First-principles data

1. L12 NbRh3, (110) plane strained biaxially by -1.5%: r2SCAN+rVV10 density of states within about 0.2 eV of the Fermi level 0.508 states/eV per atom, mean Fermi velocity 5.631 10⁵ m/s
2. HfZr3P2 (space group I4mm): GGA-PBEsol bulk modulus 149 GPa